We ran r2SCAN on Cu at the Σ13 symmetric tilt grain boundary of hcp Ru with boundary plane (31-40) and tilt axis [0001] (solute on the Ru site 3.2 Å away from the interface plane, boundary area of 0.83 nm² per solute atom) (remark: this method missed its lab check) and found that its segregation energy ΔE_seg from a bulk Ru substitutional site (negative if bound) is -0.23 eV.